Simulation summary

[r²SCAN+rVV10 and r²SCAN] silver copper indium telluride Ag3CuIn4Te8 (space group #81): frequency ω of the strongest infrared-active mode = 165 1/cm, absolute infrared intensity of the most intense band = 702 km/mol, total infrared intensity = 1692 km/mol, maximum polar-mode LO frequency ω_LO = 180 1/cm
[r2SCAN] neodymium yttrium sulfide NdY3S6 (space group #11): frequency ω of the strongest infrared-active mode = 192 1/cm, absolute infrared intensity of the most intense band = 1180 km/mol, total infrared intensity = 5521 km/mol, maximum polar-mode LO frequency ω_LO = 364 1/cm
[r²SCAN+rVV10 and r²SCAN] bismuth aluminum bromide BiAlBr6 (space group #2): frequency ω of the strongest infrared-active mode = 378 1/cm, absolute infrared intensity of the most intense band = 352 km/mol, total infrared intensity = 1371 km/mol, maximum polar-mode LO frequency ω_LO = 442 1/cm
[r²SCAN+rVV10 and r²SCAN] PdO2 (space group P-3m1): frequency ω of the strongest infrared-active mode = 540 1/cm, absolute infrared intensity of the most intense band = 1980 km/mol, total infrared intensity = 2013 km/mol, maximum polar-mode LO frequency ω_LO = 638 1/cm
[r2SCAN] Ag3Sc3TiSe8 (space group R-3m): frequency ω of the strongest infrared-active mode = 176 1/cm, absolute infrared intensity of the most intense band = 2993 km/mol, total infrared intensity = 8449 km/mol, maximum polar-mode LO frequency ω_LO = 288 1/cm
[r²SCAN+rVV10 and r²SCAN] strontium selenide SrSe2 (space group #140): frequency ω of the strongest infrared-active mode = 144 1/cm, absolute infrared intensity of the most intense band = 213 km/mol, total infrared intensity = 354 km/mol, maximum polar-mode LO frequency ω_LO = 183 1/cm
[r²SCAN and PBEsol+U] AuCrGeSe3 (space group #63): frequency ω of the strongest infrared-active mode = 228 1/cm, absolute infrared intensity of the most intense band = 268 km/mol, total infrared intensity = 1532 km/mol, maximum polar-mode LO frequency ω_LO = 275 1/cm
[PBEsol+U] silver cobalt fluoride Ag5Co2F12 (space group #12): frequency ω of the strongest infrared-active mode = 557 1/cm, absolute infrared intensity of the most intense band = 1065 km/mol, total infrared intensity = 4276 km/mol, maximum polar-mode LO frequency ω_LO = 603 1/cm
[r²SCAN+rVV10 and r²SCAN] yttrium bismuth sulfide YBiS3 (space group #11): frequency ω of the strongest infrared-active mode = 169 1/cm, absolute infrared intensity of the most intense band = 847 km/mol, total infrared intensity = 2698 km/mol, maximum polar-mode LO frequency ω_LO = 319 1/cm
[r2SCAN] lanthanum aluminum nitride La2AlN3 (space group #15): frequency ω of the strongest infrared-active mode = 191 1/cm, absolute infrared intensity of the most intense band = 1116 km/mol, total infrared intensity = 9347 km/mol, maximum polar-mode LO frequency ω_LO = 888 1/cm
[r2SCAN] strontium lanthanum oxide SrLa2O4 (space group #227): frequency ω of the strongest infrared-active mode = 206 1/cm, absolute infrared intensity of the most intense band = 3746 km/mol, total infrared intensity = 5478 km/mol, maximum polar-mode LO frequency ω_LO = 502 1/cm
[r2SCAN] thallium pentaphosphide (space group #26): frequency ω of the strongest infrared-active mode = 80 1/cm, absolute infrared intensity of the most intense band = 69.9 km/mol, total infrared intensity = 437 km/mol, maximum polar-mode LO frequency ω_LO = 488 1/cm
[r2SCAN] scheelite erbium orthovanadate: frequency ω of the strongest infrared-active mode = 748 1/cm, absolute infrared intensity of the most intense band = 3362 km/mol, total infrared intensity = 6166 km/mol, maximum polar-mode LO frequency ω_LO = 920 1/cm
[r2SCAN] LiBa2B5O10 (space group P21/m): frequency ω of the strongest infrared-active mode = 925 1/cm, absolute infrared intensity of the most intense band = 1926 km/mol, total infrared intensity = 14272 km/mol, maximum polar-mode LO frequency ω_LO = 1499 1/cm
[r²SCAN+rVV10 and r²SCAN] barium hafnium sulfide Ba3Hf2S7 (space group #139): frequency ω of the strongest infrared-active mode = 356 1/cm, absolute infrared intensity of the most intense band = 3120 km/mol, total infrared intensity = 9860 km/mol, maximum polar-mode LO frequency ω_LO = 421 1/cm
[r²SCAN+U and HSE06] yttrium manganese iron oxide YMnFeO5 (space group #55): frequency ω of the strongest infrared-active mode = 436 1/cm, absolute infrared intensity of the most intense band = 1926 km/mol, total infrared intensity = 7908 km/mol, maximum polar-mode LO frequency ω_LO = 780 1/cm